Simulation summary

When an O atom (bonded to 3 In; 3.43 Å from the defect) at an O vacancy (charge 0; the missing O was bonded to 1 In, 1 Ga and 1 Zn; nearest metals Ga at 1.5 Å, Zn at 1.6 Å, In at 2.2 Å, Zn at 3.3 Å and Zn at 3.4 Å) in amorphous mixed oxide of indium, gallium and zinc in the atomic proportions 2:1:2 is calculated with r²SCAN (remark: not checked against measurements; a learned potential made the glass; with the core hole its sign may differ), the O 1s BE shift (initial state only) vs. mean O BE of the defect-free film is -0.59 eV and the initial-state ΔBE(O 1s) vs. the same atom without the defect is 0.10 eV. We ran ωB97M-V/SMD//B3LYP-D4 with 12 explicit outer waters on [Si(C$_3$H$_4$O$_3$)(OH)$_3$]⁻(aq) (trigonal bipyramidal, singlet, ligand bound by 1 alcohol O and 1 carboxyl O; ligand, in any protonation state: L-lactate) and found that its summed IAO partial charge of the outer waters is -0.27 e. We ran scalar-relativistic r2SCAN on a two-atom system of uncharged B and Pd in free space (minimum-energy electronic state among those found) and found that its highest occupied orbital eigenvalue ε$_H$ at 0.125 Å is -5.26 eV, its highest occupied orbital eigenvalue ε$_H$ at 0.15 Å is -5.22 eV, its highest occupied orbital eigenvalue ε$_H$ at 0.2 Å is -4.52 eV, its highest occupied orbital eigenvalue ε$_H$ at 0.25 Å is -3.28 eV, its highest occupied orbital eigenvalue ε$_H$ at 0.3 Å is -3.33 eV and its highest occupied orbital eigenvalue ε$_H$ at 0.35 Å is -3.48 eV. When oxygen interstitial (O_i) in amorphous Ga-Zn oxide with Ga:Zn = 1:1 (at a site where it rests at charge 0 as a peroxide ion, with O bonded to Ga at 1.94 Å, Zn at 2.05 Å, Zn at 2.06 Å, and O bonded to Zn at 1.95 Å, Zn at 2.33 Å, Zn at 2.41 Å) is calculated with HSE06 (remark: a learned potential made the glass; not checked against measurements, and a related check on crystals missed; a single hole may be bound too weakly; one site in one model), the effective U parameter (correlation energy) is -0.49 eV. We ran HSE06 on Ni on Hf's site in monoclinic HfO2 [P21/c] (charge +2, spin 1, about C1 symmetry, nucleus: O with 3 Hf at 2.02 to 2.18 Å, 2.76 Å from the atom with the most spin) (remark: a lower, rearranged state exists) and found that its ¹⁷O HFC principal value A$_{ii}$ (lowest in magnitude) is -0.56 MHz, its intermediate-magnitude principal value of the ¹⁷O hyperfine tensor is -1.12 MHz, its ¹⁷O A-tensor eigenvalue of largest magnitude is -12.9 MHz and its core-polarisation term of the isotropic ¹⁷O HFCC is 3.54 MHz. When diethylzinc adsorbed on a full inhibitor layer of (dimethylamino)trimethylsilane (bound by SiMe3(NMe2) → SiC5H14N* + ½ H2; 2.0 per nm²), less one molecule per cell, on bare Mo(110) slab (1.54 nm² surface unit cell, gas-phase pressure of 10 Pa) is calculated with transition-state theory on optB88-vdW//r2SCAN+rVV10 (remark: not checked against measurements; with estimated vibrations), the log10(equilibrium coverage) of the molecularly adsorbed species at 250 °C, as a fraction of sites and with reactions neglected is 0.0. When Ca-Ti co-doped wurtzite AlN with 4.17% Ca and 4.17% Ti on the cation sites (unstressed, one Al$_{44}$Ca$_2$Ti$_2$N$_{48}$ SQS, +P to −P along the lowest unconstrained path located, 48 f.u. switched) is calculated with HSE06 on r2SCAN+rVV10 geometries, the calculated bandgap (at the transition state) is 3.90 eV. We ran r2SCAN-D4//ωB97X-D3(BJ) on gaseous HCOCl (name: formyl chloride) (remark: this method's mean absolute error is over its lab check's limit) and found that its first vertical ionization energy is 11.46 eV. We ran r²SCAN on chlorine interstitial (Cl_i) in amorphous In-Ga oxide with In:Ga = 2:1 (charge -1, as a chloride ion, with Cl bonded to In at 2.54 Å, In at 2.66 Å, In at 2.68 Å) (remark: a learned potential made the glass) and found that its maximum harmonic wavenumber ν̃_max of the defect atoms, host held fixed is 294 cm-1 and its QTAIM charge of that Cl atom is -0.65 e. When a Zn atom (bonded to 5 O; 3.74 Å from the defect) at interstitial H (charge -1; as a hydroxyl; nearest metals Zn at 2.4 Å, Zn at 2.4 Å, Zn at 2.6 Å, Ga at 2.7 Å and Ga at 2.8 Å) in amorphous mixed oxide of indium, gallium and zinc in the atomic proportions 1:3:6 is calculated with r²SCAN (remark: not checked against measurements; a learned potential made the glass; metals trap two of the electrons, and in HSE06 such forms are almost never as stable as charge +1; includes a lasting rearrangement of the glass; without the cell's charged background, about 0.2 eV higher per unit of positive charge; with the core hole its sign may differ), the Zn 1s BE shift (initial state only) vs. mean Zn BE of the defect-free film is -0.07 eV and the initial-state ΔBE(Zn 1s) vs. the same atom without the defect is -0.17 eV. When the reaction Hf(MeCp)2Me(OMe) → Hf(MeCp)2(OMe)* + Me* (Hf(MeCp)2Me(OMe) = methoxo(methyl)bis(methylcyclopentadienyl)hafnium) at a full inhibitor layer of acetic acid (bound by AcOH → C2H3O2* + ½ H2; 7.6 per nm²), less one molecule per cell, on bare Ru(0001) slab (1.57 nm² surface unit cell, gas-phase pressure of 10 Pa) is calculated with transition-state theory on rev-vdW-DF2//r2SCAN+rVV10 (remark: not checked against measurements; a surface atom is drawn up, over an unknown barrier; from a constrained structure, not a true saddle; the final products' energy is unknown; the inhibitors move aside, over an unknown barrier; with estimated vibrations), the log10 of the net rate per site in s⁻¹ at 150 °C, ignoring competing reactions is -52.9, the log10 of the net rate per site in s⁻¹ at 250 °C, ignoring competing reactions is -43.6 and the log10 of the net rate per site in s⁻¹ at 350 °C, ignoring competing reactions is -37.3. We ran PBE0-D3(BJ)//ωB97X-D3(BJ) on the gas-phase dissociation Bi(OMe)3 → Bi(OMe)2 + OCH3 (remark: not checked against measurements) and found that its bond dissociation energy at 0 K is 2.61 eV. When a pair made of the O vacancy and an Al substitutional on Si in sinoite (Si$_2$N$_2$O) (charge +1, C1 symmetry, atom: the defect's Al, with 3 N as neighbours) is calculated with r²SCAN, the Einstein wavenumber ν̃_E in the stiffest direction with the remaining atoms held fixed is 651 cm-1, the ν̃_E (intermediate-stiffness axis, all other atoms fixed) is 621 cm-1 and the ν̃_E (softest axis, all other atoms fixed) is 212 cm-1. We ran r2SCAN+rVV10 on Ca-doped tetragonal (P42/nmc) ZrO$_2$ with Ca on 3.12% of cation sites and compensating vacancies on 1.56% of O sites (cell and ions relaxed to zero stress, single Zr$_{31}$CaO$_{63}$ SQS cell) (remark: not checked against measurements) and found that its Hill bulk modulus, B$_H$ is 189 GPa and its shear modulus G (VRH) is 74 GPa. We ran a mean-field microkinetic model on rev-vdW-DF2 (worse than guessing on published processes) on thermal ALD of Ir on Ir(111) from Ir(acac)3, then H2O2 (doses: 10 Pa for 2 s then 100 Pa for 10 s, with 5 s purges, acac: acetylacetonate) (remark: this model missed its lab check; the model has no sink for the precursor's carbon, so any that stays limits growth; self-limited growth) and found that its net Ir deposition per ALD cycle at 200 °C is 0.94 atoms/nm² and its net Ir deposition per ALD cycle at 300 °C is 0.73 atoms/nm². When reacted tBuCOOH (split into C5H9O2 (on Zr) and H (on O)) on hydroxylated m-ZrO$_2$(-111) at a bridging OH coverage of 4.5 nm⁻² (surface coverage 0.75 nm⁻²) is calculated with r2SCAN on r2SCAN+rVV10 geometries (remark: other products may be lower), the vacuum level (VL) shift due to the adsorbate, referenced to the adsorbate-free surface is -0.24 eV. We ran r2SCAN+rVV10 on a Ru atom (bonded to 7 C) of gaseous tricarbonyl(2,3-dimethylbutadiene)ruthenium (Ru(dmbd)(CO)3) (isolated molecule) and found that its minimum Ru–C bond length is 1.91 angstrom and its longest Ru-C bond distance is 2.21 angstrom. We ran r2SCAN+rVV10 on wurtzite ZnO with Mg on 25% of the cation sites, with the dopants filling adjacent basal planes in turn (stress-free, Zn36Mg12O48 cell, single domain) (remark: this method missed its lab check) and found that its piezoelectric coefficient d$_{33}$ is 14.3 pm/V, its piezoelectric coefficient d$_{31}$ is -6.6 pm/V, its piezoelectric coefficient d$_{15}$ is -12.3 pm/V and its film piezoelectric modulus d33,f under substrate clamping, along c is 7.04 pm/V. We ran transition-state theory on RPBE//r2SCAN+rVV10 on the reaction O-AlEt2* + NH2 → O-AlEt(CH2CH2)* + NH3 (hydrogen abstraction by a radical; following O-H* + AlEt3 → O-AlEt2* + C2H6; the grafted Al is bonded to one O and one OH of the surface) on α-cristobalite SiO2(101) with 4.9 single silanols per nm² (1.63 nm² cell) (remark: not checked against measurements; depends by tenths of an eV on whether the radical is hydrogen-bonded; depends on whether the radical takes a hydrogen bond) and found that its lg(k/s⁻¹) for passage over the barrier from the adsorbed state at 300 °C is 10.2 and its lg(k/s⁻¹) for passage over the barrier from the adsorbed state at 400 °C is 10.4. When the P-decorated Σ9 [1-10] (221) symmetrical tilt GB in CsCl-type RuAl (P on Al sites) (GB solute coverage = 1.25 atoms nm⁻²) is calculated with r2SCAN + Landauer transport (remark: this method missed its lab check on pure metals' clean boundaries; may not be converged), the solute-induced increase in specific grain boundary resistance is -0.007 fΩ m², the RA is 0.843 fΩ m², the average reflection probability R is 53.7 % and the G/A (Landauer) is 0.6375 ×10¹⁵ S/m². When the etch step CHF3(g) → CF2 (near the surface, with no covalent bond to it) + F (on 1 Ga) + H (on 1 N) (CHF3 breaking its C-F bond) on clean GaN(10-10) surface (simulation cell of 0.99 nm²) is calculated with rev-vdW-DF2//r2SCAN+rVV10 (remark: not checked against measurements), the activation energy from the adsorbed state is 0.62 eV, the barrier height relative to the separated reactants is 0.19 eV, the back-reaction barrier is 0.24 eV and the overall activation barrier ΔE‡ (largest uphill difference between any state and a subsequent one) is 0.62 eV. When an O atom (bonded to 2 In and 1 Zn; 3.49 Å from the defect) at interstitial H (charge -1; as a hydroxyl; nearest metals In at 2.7 Å, In at 2.8 Å, Ga at 3.2 Å, In at 3.5 Å and Zn at 3.5 Å) in amorphous InGaZnO4 (cooled at 270 K/ps) is calculated with r²SCAN (remark: not checked against measurements; a learned potential made the glass; it may ionize in a larger cell; metals trap two of the electrons, and in HSE06 such forms are almost never as stable as charge +1; without the cell's charged background, about 0.2 eV higher per unit of positive charge; with the core hole its sign may differ), the O 1s BE shift (initial state only) vs. mean O BE of the defect-free film is -0.84 eV and the initial-state ΔBE(O 1s) vs. the same atom without the defect is -0.01 eV. When the reaction Hf(C2H5)* + F* + Zn(C2H5)2(g) → Hf(C2H5)2* + ZnF(C2H5)(g) at a top Hf atom (originally bonded to 6 F) on HfF4(100) (1.52 nm² cell) is calculated with rev-vdW-DF2//r2SCAN+rVV10 (remark: not checked against measurements), the reaction energy for uptake of the ligand is 1.50 eV. When the gas-phase dissociative electron attachment e⁻ + Zr(OEt)3 → Zr(OEt)2 + OEt⁻ is calculated with B2GP-PLYP-D3(BJ)//ωB97X-D3(BJ) (remark: not checked against measurements; a ground state's spin is unsure), the thermodynamic threshold energy at 0 K is 3.68 eV.